Within r2SCAN meta-GGA, rhombohedral SrPd₆Al₁₂ (R3̄m) is found to have a Pd–Al nearest-neighbor distance of 2.49 Å and a Sr–Al nearest-neighbor distance of 3.30 Å. Within r2SCAN meta-GGA, nickelskutterudite (NiAs₃) is found to have a Ni–As nearest-neighbor distance of 2.39 Å. NiPdCu2 (P4/mmm) was studied in r2SCAN meta-GGA, where its shortest Cu–Cu bond length equals 2.58 Å and its Ni–Pd nearest-neighbor distance equals 2.58 Å. hexagonal Cs₄RbNaBi₂ (P6̄m2) was studied in r2SCAN+rVV10, where its Na–Bi nearest-neighbor distance equals 3.58 Å, its Rb–Bi nearest-neighbor distance equals 3.58 Å and its shortest Cs–Cs bond length equals 3.98 Å. tetragonal MgPd₅In₄ (P4/mmm) was studied in r2SCAN meta-GGA, where its Mg–Pd nearest-neighbor distance equals 2.78 Å and its Pd–In nearest-neighbor distance equals 2.80 Å. trigonal LaHfTaO₆ (P3̄1c) was studied in r2SCAN meta-GGA, where its Ta–O nearest-neighbor distance equals 1.99 Å, its Hf–O nearest-neighbor distance equals 2.08 Å and its La–O nearest-neighbor distance equals 2.47 Å. Within r2SCAN meta-GGA, rhombohedral Cr₂C (R3̄m) is found to have a Cr–C nearest-neighbor distance of 2.01 Å. rhombohedral Cs₃Rb₃CdI₈ (R3̄m) was studied in r2SCAN+rVV10, where its Cd–I nearest-neighbor distance equals 3.05 Å, its Rb–I nearest-neighbor distance equals 3.61 Å and its Cs–I nearest-neighbor distance equals 3.77 Å. Within r2SCAN meta-GGA, SrCa2Pt9 (R-3m) is found to have a shortest Pt–Pt bond length of 2.68 Å, a Ca–Pt nearest-neighbor distance of 3.10 Å and a Sr–Pt nearest-neighbor distance of 3.13 Å. Within r2SCAN+U, tetragonal Ce₃BiO₄ (P4/mmm) is found to have a Ce–O nearest-neighbor distance of 2.28 Å and a Ce–Bi nearest-neighbor distance of 3.68 Å. Within r2SCAN meta-GGA, tetragonal PuPb₂ (I4₁/amd) is found to have a Pu–Pb nearest-neighbor distance of 3.30 Å and a shortest Pb–Pb bond length of 3.33 Å. Within r2SCAN meta-GGA, orthorhombic Sr₂F₅ (Ibam) is found to have a shortest F–F bond length of 2.34 Å and a Sr–F nearest-neighbor distance of 2.46 Å. tetragonal PoF₄ (I4₁/amd) was studied in r2SCAN meta-GGA, where its Po–F nearest-neighbor distance equals 2.21 Å. hexagonal LiEu₄(CN₂)₃I₃ (P6₃/mmc) was studied in r2SCAN meta-GGA, where its C–N nearest-neighbor distance equals 1.23 Å, its Eu–N nearest-neighbor distance equals 2.57 Å and its Li–I nearest-neighbor distance equals 2.96 Å. tetragonal Li₂CaPaF₈ (I4̄) was studied in r2SCAN meta-GGA, where its Li–F nearest-neighbor distance equals 1.88 Å, its Pa–F nearest-neighbor distance equals 2.28 Å and its Ca–F nearest-neighbor distance equals 2.33 Å. LaAl11 (I41/amd) was studied in r2SCAN meta-GGA, where its shortest Al–Al bond length equals 2.69 Å and its La–Al nearest-neighbor distance equals 3.44 Å.